formula  symmetry  case  method  remark  transition level above valence band (0/-1) [eV]  transition level below conduction band (0/-1) [eV]
InGaZnO4  P2/m  Zn on In's site, with its cations ordered, on the In site with 6 O neighbours at a mean 2.19 Å, net spin 1 μB at charge 0 and 0 μB at charge -1, in a metastable form at charge -1  HISS  this method missed its lab check  0.97  3.07